First-principles data

Task: estimate the r²SCAN+rVV10 result for VSn3S7Se [P3m1].
Answer: D(E) averaged from about 0.4 eV below to about 0.4 eV above E_F 0.190 states/eV per atom, electron spin polarization in an energy window around E_F 79.76 % and maximum local spin moment 1.379 μB